optB88-vdW//rev-vdW-DF2 run on Si(CH3)(OH) adsorbed on Ru(0001) (remark: the same calculation in rev-vdW-DF2 missed its lab check) finished: formation energy (gas-phase reference states: CH4, SiH4, H2O, H2) = -2.23 eV
r²SCAN+rVV10//rev-vdW-DF2 run on SiH3SiH2 adsorbed on the Mo(110) surface precovered with 1.7 × 10^14 (CH3)3CN/cm², 1.75 nm² of surface per periodic cell (remark: the same calculation in rev-vdW-DF2 missed its lab check on clean surfaces) finished: formation energy with SiH4(g) and H2(g) as reference states = -2.60 eV
HISS run on N occupying the oxygen site in a-InGaZnO4 cooled from the melt at 3 K/ps, O site with d(O–Ga) = 1.84 Å and d(O–In) = 2.06, 2.12 Å in the defect-free cell, εF at CBM, μ = ½E(N2) and ½E(O2) (remark: a learned potential made the glass; not checked against measurements, and a related check on crystals missed; a single hole may be bound too weakly; one site in one model) finished: energy required to form the defect in charge state 0 = 4.62 eV
r²SCAN+rVV10//rev-vdW-DF2 run on CH3CH2CH2CH* on Rh(111) (remark: the same calculation in rev-vdW-DF2 missed its lab check; some starts fell apart, so it may be short-lived; the slab's lower magnetic state isn't used) finished: formation energy with CH4(g) and H2(g) as reference states = 2.33 eV